{"compound": "MnGa2F6", "space_group": "C2/c, #15", "method": "derived from the RPA on the spins' coupling (on r²SCAN+U's orbitals)", "remark": "too small to rank the orders", "lead of the best antiparallel order over parallel spins by the RPA [meV per magnetic atom]": -0.1}
{"compound": "NiMnF6", "space_group": "R-3, #148", "method": "derived from the RPA on the spins' coupling (on r²SCAN+U's orbitals)", "remark": "too small to rank the orders", "lead of the best antiparallel order over parallel spins by the RPA [meV per magnetic atom]": -3}
{"compound": "pyroxene CaMnGe2O6", "method": "derived from the RPA on the spins' coupling (on r²SCAN+U's orbitals)", "lead of the best antiparallel order over parallel spins by the RPA [meV per magnetic atom]": 8}
{"compound": "Mn2FeTaO6", "space_group": "R3, #146", "method": "derived from the RPA on the spins' coupling (on r²SCAN+U's orbitals)", "lead of the best antiparallel order over parallel spins by the RPA [meV per magnetic atom]": 59}
{"compound": "chromium(III) arsenate", "space_group": "Pnma, #62", "method": "derived from the RPA on the spins' coupling (on r²SCAN+U's orbitals)", "remark": "too small to rank the orders", "lead of the best antiparallel order over parallel spins by the RPA [meV per magnetic atom]": 0.5}
{"compound": "Fe9O10", "space_group": "P-1, #2", "method": "derived from the RPA on the spins' coupling (on r²SCAN+U's orbitals)", "lead of the best antiparallel order over parallel spins by the RPA [meV per magnetic atom]": 39}
{"compound": "RbMnF4", "space_group": "P21/c, #14", "method": "derived from the RPA on the spins' coupling (on r²SCAN+U's orbitals)", "lead of the best antiparallel order over parallel spins by the RPA [meV per magnetic atom]": 0.3}
{"compound": "K3Fe2Se4", "space_group": "Pnma, #62", "method": "derived from the RPA on the spins' coupling (on r²SCAN+U's orbitals)", "lead of the best antiparallel order over parallel spins by the RPA [meV per magnetic atom]": 110}
{"compound": "Mn3GeO6", "space_group": "R3", "method": "derived from the RPA on the spins' coupling (on r²SCAN+U's orbitals)", "lead of the best antiparallel order over parallel spins by the RPA [meV per magnetic atom]": 46}
{"compound": "Mn3W(PO4)6", "space_group": "R3, #146", "method": "derived from the RPA on the spins' coupling (on r²SCAN+U's orbitals)", "lead of the best antiparallel order over parallel spins by the RPA [meV per magnetic atom]": 8.7}
{"compound": "BaV3O8", "space_group": "P21/m, #11", "method": "derived from the RPA on the spins' coupling (on r²SCAN+U's orbitals)", "remark": "too small to rank the orders", "lead of the best antiparallel order over parallel spins by the RPA [meV per magnetic atom]": 1.2}
{"compound": "La2Co2O3Te2", "space_group": "I4/mmm, #139", "method": "derived from the RPA on the spins' coupling (on r²SCAN+U's orbitals)", "lead of the best antiparallel order over parallel spins by the RPA [meV per magnetic atom]": 28}
{"compound": "ilmenite-type manganese metagermanate", "method": "derived from the RPA on the spins' coupling (on r²SCAN+U's orbitals)", "lead of the best antiparallel order over parallel spins by the RPA [meV per magnetic atom]": 38}
{"compound": "iron(II) pyrophosphate", "space_group": "P-1, #2", "method": "derived from the RPA on the spins' coupling (on r²SCAN+U's orbitals)", "remark": "too small to rank the orders", "lead of the best antiparallel order over parallel spins by the RPA [meV per magnetic atom]": 1}
{"compound": "CrTiBr6", "space_group": "P-31c", "method": "derived from the RPA on the spins' coupling (on r²SCAN+U's orbitals)", "remark": "too small to rank the orders", "lead of the best antiparallel order over parallel spins by the RPA [meV per magnetic atom]": 2.7}
{"compound": "Mn3Sb5O9I3", "space_group": "P-1, #2", "method": "derived from the RPA on the spins' coupling (on r²SCAN+U's orbitals)", "lead of the best antiparallel order over parallel spins by the RPA [meV per magnetic atom]": 6.9}